First-principles data

MnPt3Cu(110) surface (Cmcm), t_film = 7.6 Å by r²SCAN+rVV10 (remark: not the ground state; doubtful: it includes the strain energy of another functional's geometry) -> E_surf 2.47 J m⁻²
PtPdSi(010) surface (Amm2), t_film = 14.9 Å by r²SCAN (remark: doubtful: the cells may differ in a second way, such as a distortion that only some of them made, so their differences needn't come from the stated change) -> workfunction 4.70 eV
BaLaTi2O5 (P4/mmm), Ca substituting for Ba, 1 in 4 by r²SCAN -> a 3.959 Å, lattice constant c 7.662 Å, avg. dopant–NN distance (12 neighbors) 2.819 Å, ΔV_atom/V_atom -1.195 %
TiNi4P2 (P42/mnm) by r²SCAN -> a 6.778 Å, lattice constant c 3.510 Å
Sr3Au2Ga4 (C2/m), (010) surface, 4.5 Å film by r²SCAN -> density of states N(E) averaged over approximately E_F ± 0.2 eV 0.387 states/eV per atom
Ti4Co7Ge6 (Im-3m), substitutional lithium on the titanium site, 1/8 substitution by r²SCAN -> a 7.583 Å, avg. dopant–NN distance (12 neighbors) 2.696 Å, ΔV_atom/V_atom -0.323 %
Mg5VO6(010) surface (C2/m), t_film = 9.0 Å by PBEsol (remark: doubtful) -> workfunction 3.53 eV
Mg2Pb5S4Se3 (R3m), neutral selenium self-interstitial, supercell of 42 atoms by HSE06 -> largest displacement of a host atom 0.962 Å